When Pt2PdSn (P4/mmm) is calculated with WC, the density of states within about 0.4 eV of the Fermi level is 0.343 states/eV per atom.
When LuAl (Pm-3m) is calculated with GGA-PBEsol, the density of states within about 0.4 eV of the Fermi level is 0.445 states/eV per atom and the highest zone-centre vibration of the computed cell is 267.2 cm⁻¹.
We ran r²SCAN on ScPdCu2Ni2 (Imm2) and found that its density of states within about 0.4 eV of the Fermi level is 0.744 states/eV per atom, its highest zone-centre vibration of the computed cell is 360.4 cm⁻¹ and its energy of mixing from ScPdNi4 and ScPdCu4 in the F-43m structure is -10.26 meV/atom.
We ran r²SCAN on Ag4O3 (I4_1/amd) (keeping the Cu4O3 lattice) and found that its density of states within about 0.4 eV of the Fermi level is 0.386 states/eV per atom.
We ran GGA-PBEsol on RuAsO4 (I4_1md) and found that its density of states within about 0.4 eV of the Fermi level is 0.394 states/eV per atom, its shear modulus (Hill average) is 106.3 GPa, its Young's modulus (Hill average) is 271.9 GPa, its elastic constant C11 is 421.0 GPa, its elastic constant C12 is 42.01 GPa and its elastic constant C13 is 111.4 GPa.
We ran PBEsol+SOC on Pd6CuNiZn4 (I4/mmm) and found that its density of states within about 0.4 eV of the Fermi level is 0.618 states/eV per atom.
When In5GaS8 (I-4) (+2% uniaxial strain along [110], other dimensions held) is calculated with v2-sregTM, the density of states within about 0.4 eV of the Fermi level is 0.265 states/eV per atom.
When NbNi2 (Cmcm) is calculated with r²SCAN, the density of states within about 0.4 eV of the Fermi level is 0.585 states/eV per atom.
When TaNbPt2S6Se2 (Cm) (-1.5% (001) biaxial strain) is calculated with r2SCAN+D3(BJ), the density of states within about 0.4 eV of the Fermi level is 0.366 states/eV per atom, the energy relative to the unstrained cell is 2.848 meV/atom and the mean in-plane stress, positive in tension is -1.668 GPa.
When Sn3TeSe8 (R-3m) is calculated with vdW-DF-cx, the density of states within about 0.4 eV of the Fermi level is 0.272 states/eV per atom.
We ran GGA-PBEsol on MoWV8 (P-1) and found that its density of states within about 0.4 eV of the Fermi level is 1.333 states/eV per atom, its shear modulus (Hill average) is 48.53 GPa, its Young's modulus (Hill average) is 135.4 GPa, its highest zone-centre vibration of the computed cell is 267.2 cm⁻¹, its energy of mixing from MoV4 and WV4 in the I4/m structure is 0.887 meV/atom and its Poisson's ratio (Hill average) is 0.395.
We ran GGA-PBEsol on HgPbTeSe (Pmm2) and found that its density of states within about 0.4 eV of the Fermi level is 0.192 states/eV per atom and its energy of mixing from HgPbSe2 and HgPbTe2 in the P-4m2 structure is 0.051 meV/atom.
When Hf3N2 (C2/m) is calculated with rVV10, the density of states within about 0.4 eV of the Fermi level is 0.352 states/eV per atom and the highest zone-centre vibration of the computed cell is 502.4 cm⁻¹.
We ran TPSS on L12 PtPd3 (Pm-3m) and found that its density of states within about 0.4 eV of the Fermi level is 1.633 states/eV per atom.
We ran MS-PBEl on BaAu2AlGe (F222) and found that its density of states within about 0.4 eV of the Fermi level is 0.435 states/eV per atom.
We ran HSEsol on SnSi5C4Ge2 (P3m1) and found that its density of states within about 0.4 eV of the Fermi level is 0.111 states/eV per atom.